An O atom (bonded to 3 In and 1 Ga; 2.67 Å from the defect) at an O vacancy holding two H (charge 0; as two H on metals; the missing O was bonded to 2 In and 1 Ga; nearest metals Ga at 2.0 Å, In at 2.0 Å, In at 2.2 Å, Ga at 3.2 Å and Ga at 3.4 Å) in amorphous indium gallium zinc oxide with an atomic ratio of In:Ga:Zn = 3:2:1 was studied in LAK on r2SCAN geometries (remark: such values missed their lab check; a learned potential made the glass), where its ¹⁷O quadrupolar coupling constant C_Q equals 1.49 MHz.

N interstitial at the C core of the vacancy-type Frank partial in SiC (P6$_3$mc) (4H polytype, Burgers vector 1/4[0001], line along ⟨11-20⟩, fault plane (0001), lowest core structure found, one defect per 12.3 Å of line) was studied in HSE06 on r2SCAN geometries (remark: not checked against measurements), where its bulk defect level (+1/0) above E$_v$ equals 0.92 eV and its bulk defect level (0/-1) above E$_v$ equals 2.03 eV.

the oxygen vacancy near the interface between a HfO$_2$/SiO$_2$ stack and Si$_{0.5}$Ge$_{0.5}$(001) strained to the silicon lattice (0.3 Å into the Si0.5Ge0.5 from interface 1, the upper (001) face of Si0.5Ge0.5 against SiO2, total charge 0, reaction: Si-Si + H2O → Si-OH + H-Si) was studied in DFT-HSE06 (remark: one path at one site in one model; not checked against measurements), where its transition-state energy relative to the isolated neutral site and gas-phase H$_2$O equals 1.85 eV and its energy of the reaction-path end point relative to the neutral site and H$_2$O at infinite separation equals 0.23 eV.

the elementary step CH$_2$C(CH)N* → CHC(CH)N* + H* at the Co/Si-terminated (110) surface of CoSi$_2$ was studied in rev-vdW-DF2 (remark: not checked against measurements), where its ΔE$_{rxn}$ (species adsorbed separately) equals 0.32 eV.

Within DFT-r2SCAN, an O atom (bonded to 3 In and 1 Ga; 3.06 Å from the defect) at interstitial H (charge +1; as a hydroxyl; nearest metals Ga at 2.4 Å, In at 2.6 Å, In at 2.7 Å, In at 3.4 Å and In at 3.6 Å) in amorphous In-Ga oxide (In:Ga = 3:1) (remark: such values missed their lab check; a learned potential made the glass) is found to have a ¹⁷O quadrupolar coupling constant C_Q of 2.53 MHz and a η$_Q$ of 0.44.

the reaction in water in which H$_2$O$_2$, acting with the H$_3$O⁺ cation, oxidizes the Ge–Si bond of GeH$_2$(SiH$_3$)-SiH$_3$ (a molecular model of SiGe) (3 further explicit waters, etchant at 1 mol/L, its parts already together, one-step oxidation) was studied in ωB97M-V/SMD//B3LYP-D4 (remark: this method missed its lab check; the change with temperature is unreliable; ωB97M-V's barriers for Ge and SiGe are far above those from measured etch rates), where its overall free-energy barrier ΔG‡ (80 °C, largest climb from the reactants or any earlier minimum) equals 140.6 kJ/mol and its per-bond log10 TST rate (rate in s⁻¹) for 1 M preassociated etchant at T = 80 °C equals -7.9.

An O atom (neighbours Zn at 2.06 Å (which has 5 O), In at 2.10 Å (5 O), In at 2.17 Å (6 O), In at 2.19 Å (6 O)) in amorphous indium gallium zinc oxide with an atomic ratio of In:Ga:Zn = 10:1:1 (defect-free, quenched sample 5, 1 eV broadening, energy scale calibrated to ZnO's measured peak) was studied in LAK with a full core hole on r2SCAN geometries (remark: not checked against measurements; a learned potential made the glass), where its maximum cross-section σ$_{max}$ of the 1st of 3 O K-edge absorption peaks equals 0.95 Mb, its oxygen K-edge photoabsorption cross section at peak 2 of 3 equals 0.59 Mb and its σ$_{peak}$ (O K-edge XAS, peak 3 of 3) equals 0.62 Mb.

Within DFT-PBEsol, Ce-doped antipolar orthorhombic Pbca HfO$_2$ with 12.5% of the cation sites occupied by Ce (clamped to the polar phase's (001) plane at 0% biaxial strain, in its own lowest orientation, one quasi-random Hf28Ce4O64 cell) (remark: not checked against measurements) is found to have a smallest pseudocubic lattice constant of 5.071 Å, a median of the three pseudocubic lattice parameters of 5.090 Å and a longest pseudocubic lattice constant of 5.266 Å.

initially clean m-HfO$_2$($\bar{1}$11) with an adsorbed HCl density of 3.1 × 10¹⁴ cm⁻² (1.31 nm² cell) was studied in RPBE//r2SCAN+rVV10 (remark: a rebuilt layer, which a real surface needn't reach), where its shift of the vacuum level from the unmodified surface, relative to the potential deep in the slab equals 0.33 eV.

Within PW6B95-D3(BJ)//ωB97X-D3(BJ), the protonolysis reaction W(CH$_3$)$_6$(g) + N$_2$H$_4$(g) → W(NH$_2$NH)(CH$_3$)$_5$(g) + CH$_4$(g) (remark: the same calculation in ωB97M-V missed its lab check on transition metals' reaction enthalpies) is found to have a ΔH of reaction at 298 K of -131.8 kJ/mol.

Within DFT-HSE06, an N dangling bond (backed by two Si) with added F near the interface of Si3N4 on the polar faces of Al0.25Ga0.75N (4.6 Å into the amorphous Si3N4 from interface 2, the N face, (000-1), of Al0.25Ga0.75N against Si3N4) (remark: one site in one model; the site was built around H, so may be tight; a lower structure may be missing; a nearby site is lower; a lower state of another sort isn't counted; not checked against measurements) is found to have an E$_{pass}$ (vs. F$_2$ molecules, E$_F$ at Al$_{0.25}$Ga$_{0.75}$N midgap, exothermic if negative) of -1.35 eV and a defect passivation reaction energy from HF evolving 1/2 H$_2$, exothermic negative, E$_F$ at midgap of Al$_{0.25}$Ga$_{0.75}$N of 1.55 eV.

Within rev-vdW-DF2, atomic Cl adsorbed on PtSi(011) (indexed with b < a < c, Si termination) pre-dosed to 3.8 CH$_3$ per nm² (1.58 nm² cell) (remark: this method missed its lab check on clean surfaces) is found to have an adsorbate binding energy (negative = attractive) of -3.91 eV and a change in adsorption energy relative to the clean surface (positive = weaker binding) of -0.10 eV.

the gas-phase abstraction ScCp2Cl + H → ScCp2 + HCl was studied in ωB97M-V//ωB97X-D3(BJ) (remark: this method missed its lab check on activation energies; the saddle lies below the separated products), where its enthalpy of activation at 298 K (doublet pathway, from separated reactants) equals 25.2 kJ/mol.

Within r2SCAN+rVV10, the reaction Ni(NMe3)* + NMe3(g) → Ni(NMe3)2* at the added Ni atom (originally bonded to 4 Cl) on NiCl$_2$(10$\bar{1}$4) with an extra NiCl$_2$ formula unit (1.44 nm² cell) (remark: not checked against measurements) is found to have a reaction energy of the ligand's uptake of -0.80 eV.

Within r2SCAN on HSE06 geometries, a Ga antisite on the P site in GaP (charge 0, spin 1, about C3v symmetry, nucleus: P with 4 Ga at 2.33 to 2.36 Å, 4.0 Å from the atom with the most spin, mean of 3 alike) (remark: the ground state is unsure; the isotropic part lacks core polarization) is found to have an isotropic component of the phosphorus-31 hyperfine tensor of 9.52 MHz and a b(³¹P) (A∥ = a + 2b) of 4.50 MHz.

The etch step (*Si)GeF3 → *SiF + GeF2(g) (GeF2 leaving; once the site has reacted with 2 F2; Ge in place of the reacting Si atom) on Si(100)-(2×1) passivated with one F per dimer atom (two per dimer) (1.18 nm² cell) was studied in ωB97M-V//r2SCAN+rVV10 with a CCSD(T) cluster correction (remark: r2SCAN+rVV10 missed its lab check on desorption), where its E$_{rxn}$ to the isolated products equals 0.48 eV.

Within LC-ωPBE-D3(BJ)/SMD//B3LYP-D4, Si–Ge oxidation by HO$_2$⁻(aq) in SiGe modeled as the Si(OH)$_3$-Ge(SiH$_3$)$_3$ cluster (3 further explicit waters, etchant at 1 mol/L, multistep oxidation) (remark: this method missed its lab check) is found to have a relative Gibbs energy of the pre-reactive complex (25 °C, separated reactants as zero) of 2.7 kJ/mol, a Gibbs free energy of the first transition state (Si-O bond formation) relative to the separated reactants at 25 °C of 33.4 kJ/mol, a ΔG(INT1, adduct) at 25 °C relative to separated reactants of 6.0 kJ/mol, a ΔG‡(TS2) with respect to the separated reactants for Si–Ge bond scission at 25 °C of 23.9 kJ/mol, a Gibbs free energy of the second intermediate (bond cleaved, new group on the central atom) relative to the separated reactants at 25 °C of -26.4 kJ/mol and a third-transition-state Gibbs energy measured from the separated reactants, for formation of the Ge-O bond and breaking of the O-O bond, 25 °C of 34.5 kJ/mol.

the surface reaction SiH$_3$N(CH$_3$)$_2$* → SiH$_2$N(CH$_3$)$_2$* + H* on silicon-terminated tetragonal MoSi$_2$(112) precovered with 8.1 CO/nm² (1.24 nm² cell) was studied in optB88-vdW//rev-vdW-DF2 (remark: the same calculation in rev-vdW-DF2 missed its lab check on clean surfaces' barriers; the layer has a lower arrangement that the search missed; the surface itself rearranges; counts from the reactant's rearranged layer; the top may be too high, as its layer is in a higher form than the reactant's; may include a further rebuilding of the surface; only an estimate, as no saddle converged), where its energy of the activated complex relative to the reactant in the gas phase equals 0.46 eV.

the vapor-phase conversion of Si(CH$_3$)$_3$(N(CH$_3$)$_2$) to SiH(CH$_3$)$_2$(N(CH$_3$)$_2$) through ligand exchange with GeH$_4$ (coproduct GeH$_3$CH$_3$) was studied in ωB97M-V//ωB97X-D3(BJ) (remark: not checked against measurements), where its enthalpy of the singlet transition state relative to the separated reactants at 298 K equals 315.6 kJ/mol.

Within DFT-PBEsol, Hf$_{0.5}$Zr$_{0.5}$O$_2$ (polar orthorhombic, No. 29) doped with Si and Ce on 6.25% and 6.25% of the cation sites respectively (stress-free, one quasi-random Hf14Zr14Si2Ce2O64 cell) is found to have an orientationally averaged static dielectric constant, clamped cell of 27.8, a static dielectric tensor component ε$_{11}$ at fixed strain, with 1 along the long axis a of 21.6, a static dielectric constant along b at fixed strain of 28.6 and a static dielectric constant along the polar c axis at fixed strain of 33.3.

the reaction TiI4(g) + 4 SiH2Cl2(g) → TiSi2(s) + SiCl2(g) + SiI2(g) + 6 HCl(g) + 2 HI(g) was studied in rev-vdW-DF2 (remark: this method missed its lab check, putting depositions too far uphill), where its electronic energy of reaction equals 8.48 eV, its ΔG at 200 °C with each gas at 1 bar equals 5.09 eV, its ΔG at 300 °C with each gas at 1 bar equals 4.44 eV and its ΔG at 400 °C with each gas at 1 bar equals 3.79 eV.

The etch step (*O)3Si(OH) + H2O(g) → (*O)2Si(OH)2 + *OH (H2O breaking the Si-O back bond) on α-cristobalite SiO$_2$(101) with 4.9 NH$_2$ per nm² (1.63 nm² cell) was studied in transition-state theory on HSE06-D3(BJ)//r2SCAN+rVV10 (remark: r2SCAN+rVV10 missed its lab check on barriers; a higher saddle may lie on the way; the surface is metastable, as it has a lower form), where its log10 of the elementary-step rate per free surface site in s⁻¹ from the gas at p = 1 Torr and T = 25 °C equals -19.2, its log10 of the elementary-step rate per free surface site in s⁻¹ from the gas at p = 1 Torr and T = 250 °C equals -10.2, its log10 of the elementary-step rate per free surface site in s⁻¹ from the gas at p = 1 Torr and T = 600 °C equals -5.3, its log10(k/s⁻¹) for barrier crossing from the adsorbed state at 25 °C equals -16.4, its log10(k/s⁻¹) for barrier crossing from the adsorbed state at 250 °C equals -3.9 and its log10(k/s⁻¹) for barrier crossing from the adsorbed state at 600 °C equals 2.8.

The band of the C-C stretch of CH bonded to two C and Pt (the 2nd highest in wavenumber of 3 such; one mode per cell) at the reacting site after the step Pt(MeCp)Me3 → C9H15Pt* + H* (Pt(MeCp)Me3 dissociates at a C-H bond of the ring's methyl) on adsorbate-free Ir(111) (1.0 nm² cell) was studied in r2SCAN+rVV10 (remark: such values missed their lab check in r2SCAN+rVV10; the product may have lower forms), where its vibrational frequency in the harmonic approximation equals 1392 1/cm.

Within DFT-r2SCAN, Sn diffusion via vacancies in IrSi (Pnma) (on Si's site, paired with a vacancy of Si, axes b < a < c) (remark: not checked against measurements) is found to have an impurity–vacancy binding energy (positive if attractive) of 0.40 eV.